First-principles data

CuAl2 [I4/mcm, #140], vacancy-mediated migration of Sc, substitutional on the Al site, paired with V_Al
functional: r²SCAN
net atomic charge of Sc from Bader analysis, lowest-energy state: 1.48 e
local magnetic moment on Sc in the most stable configuration: 0 μ_B
ground-state relaxation volume: -4.8 Å^3
d_min(Sc-Al) in the lowest-energy configuration: 2.86 Å
d_min(Sc-Cu) in the lowest-energy configuration: 3.18 Å

one Sc atom on free-standing monolayer 1H-MoSe2 with two neighbouring empty Se columns, where it lands
functional: r2SCAN+rVV10
Sc Bader charge: 1.55 e
m_Hirshfeld(Sc): 0.17 μ_B
total magnetic moment: 3 μ_B
shortest scandium–selenium distance: 2.59 Å
shortest scandium–molybdenum distance: 2.82 Å

Cu [Fm-3m, #225], vacancy-mediated migration of Sc, substitutional on the Cu site, paired with V_Cu
functional: r²SCAN
net Bader charge of the Sc atom in the transition state: 1.55 e
m_Sc at the TS: 0 μ_B
relaxation volume ΔV_rel at the transition state: 6.8 Å^3
shortest Sc–Cu separation in the transition-state geometry: 2.55 Å

TiN [Fm-3m, #225], cleavage through a sheet of Sc on Ti sites in the (100) plane, Sc coverage 2.79 nm⁻², i.e. 1 per 4 surface primitive cells, neutral supercell, cut at a 2.12 Å interplanar spacing, both faces Ti/N-terminated, pre-cleavage state with Sc embedded in the bulk
functional: r²SCAN
net Bader charge of scandium: 1.77 e
closest Sc-N contact: 2.149 Å
expansion perpendicular to the sheet: 0.08 Å

TiAl3 [I4/mmm, #139], Sc atom occupying a Ti lattice site
functional: r²SCAN
net Bader charge of scandium: 1.24 e
local magnetic moment on Sc: 0 μ_B
relaxation volume: 7.1 Å^3
closest Sc-Al contact: 2.76 Å

Ir [Fm-3m], Sc on Ir's site
functional: r²SCAN
net Bader charge of scandium: 1.60 e
local magnetic moment on Sc: 0 μ_B
relaxation volume: 3.0 Å^3
closest Sc-Ir contact: 2.73 Å